Calculated properties

[r2SCAN+U] SrMnO2I (Cmcm), at 300 K: median free path of the heat carriers = 12 nm, median velocity of the phonons responsible for heat conduction = 2.7 km/s, thermal-conductivity-weighted median phonon lifetime = 2.9 ps
[r2SCAN + SOC] suredaite (PbSnS3), p-type carriers (remark: The undoped crystal's own electrons and holes change the coefficient by 10 μV/K or more up to 10¹⁸ per cm³ at 900 K, and the second set's often at heavier doping and lower temperature too. Those values hang on the gap, and on giving electrons and holes the same relaxation time. r2SCAN usually makes a gap too narrow. HSE06 gives these bands a gap of 1.56 eV): maximum PF/τ at 300 K = 7.8 ×10¹⁰ W/(m K² s), maximum PF/τ at 600 K = 16 ×10¹⁰ W/(m K² s), maximum PF/τ at 900 K = 22 ×10¹⁰ W/(m K² s)
[r2SCAN meta-GGA] BaSi6ON8 (Imm2, no. 44): highest thickness-shear piezoelectric coupling K² = 2.3 %, maximum effective transverse piezoelectric stress constant of a clamped thin film = 0.84 C/m2, highest figure of merit for piezoelectric energy harvesting = 6.9 GPa
[r2SCAN meta-GGA] BaMnRhO6 (P312, no. 149): rms atomic displacement of barium per Cartesian direction at 0 K = 0.040 angstrom, rms atomic displacement of manganese per Cartesian direction at 0 K = 0.038 angstrom, rms atomic displacement of rhodium per Cartesian direction at 0 K = 0.033 angstrom, rms atomic displacement of oxygen per Cartesian direction at 0 K = 0.059 angstrom
[HSE06 + SOC] Rb2Se3 (Cmc21, no. 36): Seebeck tensor component Saa at 900 K without doping = -871 uV/K, Sb (undoped, 900 K) = -311 uV/K, Sc (undoped, 900 K) = -708 uV/K
[r2SCAN meta-GGA] PbBiO(PO4) (P-1, no. 2) (remark: without LO-TO splitting): highest-frequency Γ mode without LO–TO splitting = 1018 1/cm
[r2SCAN meta-GGA] Sr2CoScPO3 (P4/nmm, no. 129): mean on-site interatomic force constant (IFC) for Sr = 106 N/m, mean on-site interatomic force constant (IFC) for Co = 149 N/m, mean on-site interatomic force constant (IFC) for Sc = 344 N/m, mean on-site interatomic force constant (IFC) for P = 162 N/m, mean on-site interatomic force constant (IFC) for O = 162 N/m
[r2SCAN+rVV10] lead bromide iodide (Pnma, no. 62) (remark: without LO-TO splitting): highest-frequency Γ mode without LO–TO splitting = 135 1/cm